Within r²SCAN, MgSn4Se5 [R-3m] is found to have a ΔEf of -0.58 eV/atom.

Within r²SCAN, BaAg2GeSSe3 [P1] is found to have a ΔEf of -0.87 eV/atom.

W2AgTe4 [P3m1] was studied in rev-vdW-DF2, where its ΔEf equals 0.13 eV/atom.

Within PBEsol, Ru3RhNiAl5 [P4mm] is found to have a ΔEf of -0.76 eV/atom.

Within r²SCAN, Ti2Fe7 [Fmmm] (remark: doubtful: it includes the strain energy of another functional's geometry) is found to have a ΔEf of -0.05 eV/atom.

LaRuMnSi2 [I-4m2] was studied in PBEsol, where its ΔEf equals -0.73 eV/atom.

RuCu2 [Cmcm] was studied in PBEsol, where its ΔEf equals 0.28 eV/atom.

Within PBEsol, L10 NiFe [P4/mmm] (remark: not the ground state) is found to have a ΔEf of 0.03 eV/atom.